First-principles data

Q: What does r2SCAN + Boltzmann transport with a constant mean free path give for cubic Li2AuBi in No. 216 (r2SCAN-optimized geometry) (remark: this method missed its lab check; the lattice has imaginary phonons at 295 K in one or more functionals; the bands' parts of the mean Hall coefficient nearly cancel, so unequal scattering could change even its sign)?
A: The Hall carrier concentration nH at 295 K (from the magnitude of the mean RH) is 0.788 ×10²² cm⁻³ and the Hall mobility μH at 295 K per nanometer of mean free path is 2.03 cm² V⁻¹ s⁻¹.

Task: estimate the HSE06 + Boltzmann transport with a constant mean free path result for tetragonal Ta3Ru5B2 in No. 127 (r2SCAN-optimized geometry) (remark: the same calculation in r2SCAN missed its lab check; so anisotropic that a polycrystal's value can lie far from the mean).
Answer: Hall carrier concentration nH at 295 K (from the magnitude of the mean RH) 0.188 ×10²² cm⁻³

Task: estimate the r2SCAN + spin-orbit coupling + Boltzmann transport with a constant mean free path result for weberite-type Ag2Te2O7 (relaxed using the r2SCAN functional, a the shortest axis and b the longest) (remark: the same calculation in r2SCAN missed its lab check; its Fermi surface is small, so slight doping could change this greatly; it has a gap, or nearly one, in some functional, so may be no metal; so anisotropic that a polycrystal's value can lie far from the mean).
Answer: Hall carrier concentration nH at 295 K (from the magnitude of the mean RH) 0.0555 ×10²² cm⁻³ and Hall mobility μH at 295 K per nanometer of mean free path 3.82 cm² V⁻¹ s⁻¹

Task: estimate the HSE06 + Boltzmann transport with a constant mean free path result for cubic SrPtGe in No. 198 (r2SCAN-optimized geometry) (remark: the same calculation in r2SCAN missed its lab check).
Answer: Hall carrier concentration nH at 295 K (from the magnitude of the mean RH) 0.545 ×10²² cm⁻³ and Hall mobility μH at 295 K per nanometer of mean free path 2.74 cm² V⁻¹ s⁻¹

Task: estimate the LAK + Boltzmann transport with a constant mean free path result for tetragonal BaRu2P2 in No. 139 (r2SCAN-optimized geometry) (remark: the same calculation in r2SCAN missed its lab check).
Answer: Hall carrier concentration nH at 295 K (from the magnitude of the mean RH) 2.84 ×10²² cm⁻³ and Hall mobility μH at 295 K per nanometer of mean free path 0.931 cm² V⁻¹ s⁻¹

Q: What does HSE06 + Boltzmann transport with a constant mean free path give for Lu3Cu4Si4 in Immm (r2SCAN structure, axes a < b < c) (remark: the same calculation in r2SCAN missed its lab check; so anisotropic that a polycrystal's value can lie far from the mean)?
A: The Hall carrier concentration nH at 295 K (from the magnitude of the mean RH) is 1.02 ×10²² cm⁻³ and the Hall mobility μH at 295 K per nanometer of mean free path is 2.14 cm² V⁻¹ s⁻¹.

Task: estimate the HSE06 + Boltzmann transport with a constant mean free path result for PdBi in Cmc21 (r2SCAN structure, axes b < a < c) (remark: the same calculation in r2SCAN missed its lab check).
Answer: Hall carrier concentration nH at 295 K (from the magnitude of the mean RH) 5.47 ×10²² cm⁻³ and Hall mobility μH at 295 K per nanometer of mean free path 0.767 cm² V⁻¹ s⁻¹

Q: What does PBEsol + Boltzmann transport with a constant mean free path give for β-Mn-type Mo3Re2C (r2SCAN-optimized geometry) (remark: the same calculation in r2SCAN missed its lab check)?
A: The Hall carrier concentration nH at 295 K (from the magnitude of the mean RH) is 3.70 ×10²² cm⁻³ and the Hall mobility μH at 295 K per nanometer of mean free path is 0.881 cm² V⁻¹ s⁻¹.